DFT results

Task: estimate the HSE06 result for Si on C's site next to vanadium (V, which isn't a vacancy) on Si's site in 4H-SiC in P63mc (4H polytype, charge -1, spin 1, on the quasi-cubic site of C and the quasi-cubic site of Si, about C3v symmetry, nucleus: C with 4 Si at 1.87 to 1.89 Å, 3.99 Å from the atom with the most spin, mean of 6 alike).
Answer: isotropic ¹³C hyperfine coupling a 4.00 MHz, axial ¹³C hyperfine coupling b (A∥ = a + 2b) 0.50 MHz, net spin on the atom (in its Voronoi cell) 0.007 electrons, net s spin on the atom (in its PAW sphere) 0.001 electrons and net p spin on the atom (in its PAW sphere) 0.003 electrons

Q: What does PBEsol on HSE06 geometries give for a defect pair of a substitutional Si dopant and a monovacancy in carbon in Fd-3m (charge -1, spin 1/2, about C2h symmetry, nucleus: C with 4 C at 1.53 to 1.55 Å, 2.47 Å from the atom with the most spin, mean of 4 alike)?
A: The isotropic ¹³C hyperfine coupling a is 5.10 MHz, the axial ¹³C hyperfine coupling b (A∥ = a + 2b) is 1.89 MHz and the net spin on the atom (in its Voronoi cell) is 0.012 electrons.